Calculated properties

| formula | space group | case | method | remark | result |
|---|---|---|---|---|---|
| ordered Ga0.25Al0.75P0.75As0.25 | Pmm2 | gallium-site mercury (HgGa), 1 in 4 | PET-MAD-S 1.6 (machine-learned potential) | - | substitutional energy 1.73 eV |
| ordered Mg0.5Cd0.5Se | I-42d | (110) slab, 4.2 Å film | PBE+D3(BJ) | doubtful: it includes the strain energy of another functional's geometry | surface energy γ 0.52 J/m² |
| ZnScInO4 | R3m | indium-site aluminum (AlIn), 1 in 4 | PBEsol | - | a-axis length 3.357 angstrom; unit-cell parameter c 26.19 angstrom; average distance from the impurity site to the 6 nearest atoms 2.018 angstrom; ΔV_atom/V_atom -2.923 % |
| ordered Zn0.25Cd0.25Hg0.5S | P-42m | - | PBE | - | bulk modulus 56 GPa |
| GeSi2N4 | Cc | B substituting for Si (site 2 of 2), 1 in 8 | PBE | - | total spin magnetic moment of the cell 1 μB; largest local spin magnetic moment μ_spin 0.140 μB |
| AlPS4 (aluminum thiophosphate) | I-4 | neutral aluminum on the phosphorus site (AlP), 30-atom cell | mBJ | - | theoretical largest spacing between adjacent energy levels near the Fermi level 2.211 eV; theoretical highest occupied to lowest unoccupied eigenvalue gap 1.105 eV |
| Mn2LaGe2 | I4/mmm | (101) slab, 3.8 Å film | PBE | - | E_vac − EF 4.37 eV |
| ordered In0.5Al0.5P0.75As0.25 | Pmm2 | - | PET-OMat-S (machine-learned potential) | - | bulk modulus 67 GPa |